Simulation summary

orthorhombic ScMgLaBaTe$_5$ (space group Cmc2$_1$, orthorhombic)
functional: HSE06, on r²SCAN's cells
HSE06 bandgap deformation potential dE_g/dlnV: 1.66 eV
HSE06 bandgap pressure coefficient dE_g/dP: -40.9 meV per GPa

cubic AlCo$_2$Sc (space group Fm$\bar{3}$m, cubic)
functional: PBE
net spin moment: 0.0 μ_B/atom

Tl3Mo2Cl9 (space group R3m)
functional: r²SCAN+U
calculated electronic band gap: 3.3 eV

RbCaAs (space group P4/nmm)
functional: PBE
atomic volume: 36 Å³ per atom